First-principles data

1. chalcopyrite MgGeSb$_2$, Mn$_{\mathrm{Mg}}$ defect, defect formation energy minimized over growth conditions: r²SCAN+rVV10 with HSE06 band edges formation energy with Fermi level at valence band top (charge +2) 1.19 eV, formation energy with Fermi level at valence band top (charge +1) 0.72 eV, formation energy with Fermi level at valence band top (charge 0) 0.40 eV
2. FeSi$_4$As$_4$ in P1, #1, Sn$_{\mathrm{As}}$ defect, at (0.33, 0.23, 0.77) on Wyckoff site 1a, growth optimized to form this defect: r²SCAN with HSE06 band edges formation energy with Fermi level at valence band top (charge +1) 0.90 eV
3. TmAcWO$_6$ in P312, #149, Mn$_{\mathrm{W}}$ defect, defect formation energy minimized over growth conditions: r²SCAN with HSE06 band edges formation energy with Fermi level at valence band top (charge +2) 1.68 eV, formation energy with Fermi level at valence band top (charge +1) 2.19 eV, formation energy with Fermi level at valence band top (charge 0) 3.26 eV, formation energy with Fermi level at valence band top (charge -1) 4.68 eV, formation energy with Fermi level at valence band top (charge -2) 6.17 eV, formation energy with Fermi level at valence band top (charge -3) 10.46 eV
4. NaRhZrO$_4$ in Imma, #74, Nb$_{\mathrm{Zr}}$ defect, defect formation energy minimized over growth conditions: r²SCAN with HSE06 band edges formation energy with Fermi level at valence band top (charge +1) -0.86 eV, formation energy with Fermi level at valence band top (charge 0) 1.07 eV, formation energy with Fermi level at valence band top (charge -1) 3.25 eV
5. Ca$_2$PdO$_4$ in Pbam, #55, Ca$_{\mathrm{i}}$ defect, reservoirs: phases into which the host would decompose: r²SCAN with HSE06 band edges (remark: further charges may be stable) formation energy with Fermi level at valence band top (charge +2) 1.79 eV
6. CaY$_2$ZrO$_6$ in R3, #146, Nb$_{\mathrm{Zr}}$ defect, defect formation energy minimized over growth conditions: r²SCAN with HSE06 band edges formation energy with Fermi level at valence band top (charge +1) -3.77 eV, formation energy with Fermi level at valence band top (charge 0) 0.87 eV, formation energy with Fermi level at valence band top (charge -1) 5.97 eV, formation energy with Fermi level at valence band top (charge -2) 11.52 eV, formation energy with Fermi level at valence band top (charge -3) 18.02 eV
7. La2Zr2O7 in C2/m, Mn on Zr's site, in the growth that favours it most: r²SCAN with HSE06 band edges formation energy with Fermi level at valence band top (charge +2) -2.03 eV, formation energy with Fermi level at valence band top (charge +1) -1.16 eV, formation energy with Fermi level at valence band top (charge 0) 1.51 eV
8. rhombohedral AgBiSe2 in R-3m, Ag on Bi's site, in the growth that favours it most: r²SCAN with HSE06 band edges (remark: further charges may be stable) formation energy with Fermi level at valence band top (charge 0) 0.94 eV, formation energy with Fermi level at valence band top (charge -1) 0.94 eV, formation energy with Fermi level at valence band top (charge -2) 0.95 eV